DFT results

Compound & Symmetry & Functional & Formation energy [eV per atom] \\
\hline
tetragonal CdZr$_2$Al & P4/mmm, No. 123 & DFT (PBEsol) & -0.34 \\
Na3LiSe2 & P-4m2 & HSE06 hybrid DFT & -1.20 \\